HSE06 predicts that SSe₃SiSn₂ (space group Cm, no. 8) (39% unlike-species pairs, Cm ordering) (remark: doubtful: it relaxed to a cell whose proportions differ from the given one's by over 8%) has an energy relative to the Cm order with 56% unlike pairs of 2.910 meV/atom.